DFT results

With HSE06, we obtain for interstitial P in rhombohedral Sb2Te3 (space group R-3m) a distance from the P atom to its nearest neighbour, Te (charge +1) of 2.42 Å.